First-principles data

Crystal; Case; Functional; Remark; E(q = -1, Req of q = -2) − E(q = -1, Req of q = -1) [eV]; Huang–Rhys factor S for relaxation in charge state -1 from the geometry of charge state -2
rutile titanium dioxide; Ti vacancy (V(Ti)), net spin 1 μB at charge -1 and 0 μB at charge -2, in a metastable form at charge -2; r²SCAN; "one charge is never the lowest (negative U); depends on the cell's size; from an extrapolated curve; such values missed their lab check"; 1.21; 33